DFT results

[LDA on r2SCAN+rVV10 geometries] a shorted capacitor of polar (Pca21) ZrO2 (001) between Mo(110) electrodes, 8 cation planes thick, bcc Mo strained to fit the film, abrupt single-domain model, polarization counted from cubic fluorite, with 1/2 O removed for each outermost cation at its top interface (remark: not checked against measurements): Φ_Bn(P↑) − Φ_Bn(P↓), averaged over both interfaces = -0.14 eV, energy difference between the two polarisation directions (upward minus downward) = 0.05 J/m^2
[r2SCAN+rVV10] wurtzite Al0.67Sc0.33N(0001) capacitor with short-circuited Pt(111) electrodes, 8 cation planes thick, ordered alloy with zigzag chains of the rarer cation, fcc Pt strained to fit the film, single domain, with 1/3 O added for each outermost cation at its top interface (remark: not checked against measurements; an interface reacted): Φ_Bn(P↑) − Φ_Bn(P↓), averaged over both interfaces = -0.58 eV, energy difference between the two polarisation directions (upward minus downward) = -0.09 J/m^2, first-order estimate of the voltage applied to the top electrode for equal stability of both polarities = 0.04 V
[TASK on r2SCAN+rVV10 geometries] a shorted capacitor of polar (Pca21) Hf0.5Zr0.5O2 (001) between O-ended IrO2(100) electrodes, 8 cation planes thick, ordered alloy, rutile IrO2 strained to fit the film, abrupt single-domain model, polarization counted from cubic fluorite, with 1/2 O removed for each outermost cation at its top interface (remark: not checked against measurements; an electrode reconstructed): Φ_Bn(P↑) − Φ_Bn(P↓), averaged over both interfaces = 0.85 eV
[LDA on r2SCAN+rVV10 geometries] Pca2_1 Hf0.5Zr0.5O2(111) ferroelectric capacitor with Pt(111) electrodes under short-circuit boundary conditions, 6 cation planes thick, ordered alloy, fcc Pt strained to fit the film, abrupt single-domain model, polarization counted from cubic fluorite, with 1/2 N added for each outermost cation at its top interface (remark: not checked against measurements; an electrode reconstructed): Φ_Bn(P↑) − Φ_Bn(P↓), averaged over both interfaces = -0.35 eV, energy difference between the two polarisation directions (upward minus downward) = 0.00 J/m^2
[PBEsol on r2SCAN+rVV10 geometries] wurtzite Al0.67Sc0.33N(0001) film sandwiched between Ti-terminated TiN(111) electrodes under short-circuit conditions, 8 cation planes thick, ordered alloy with zigzag chains of the rarer cation, rock-salt TiN strained to fit the film, abrupt single-domain model, with Mo in place of the metal of the electrode's first plane at its top interface (remark: not checked against measurements; the electrode is strained by up to 5.6%; an electrode reconstructed): Φ_Bn(P↑) − Φ_Bn(P↓), averaged over both interfaces = -0.09 eV, energy difference between the two polarisation directions (upward minus downward) = -0.53 J/m^2
[RPBE on r2SCAN+rVV10 geometries] shorted MIM structure with TiN(001) plates and a (001)-oriented P4mm PbZr0.5Ti0.5O3 insulator, 16 cation planes thick, ending in (Zr,Ti)O2 below and PbO above, ordered alloy, rock-salt TiN strained to fit the film, abrupt single-domain model (remark: not checked against measurements; the electrode is strained by up to 5.5%; sensitive to spin; a band edge may be pinned at the Fermi level; carriers spilled into the film in r2SCAN+rVV10, so barriers and fields reflect a pinned band edge, not the interface; electrons in the film probably pin an interface's barrier): Φ_Bn(P↑) − Φ_Bn(P↓), averaged over both interfaces = 0.38 eV
[LDA on r2SCAN+rVV10 geometries] ferroelectric o-phase (Pca21) Hf0.5Zr0.5O2 (001) layer between two grounded Mo (110) contacts, thickness 8 cation planes, ordered alloy, bcc Mo electrodes strained onto the film, abrupt single-domain, P with respect to cubic fluorite, top interface with its first electrode layer replaced by Ta (remark: not checked against measurements): Φ_Bn(P↑) − Φ_Bn(P↓), averaged over both interfaces = -0.02 eV, energy difference between the two polarisation directions (upward minus downward) = 0.30 J/m^2
[TASK on r2SCAN+rVV10 geometries] ferroelectric o-phase (Pca21) Hf0.5Zr0.5O2 (001) layer between two grounded W (110) contacts, thickness 8 cation planes, ordered alloy, bcc W electrodes strained onto the film, abrupt single-domain, P with respect to cubic fluorite, top interface with its first electrode layer replaced by Ru (remark: not checked against measurements; an electrode reconstructed): Φ_Bn(P↑) − Φ_Bn(P↓), averaged over both interfaces = 0.07 eV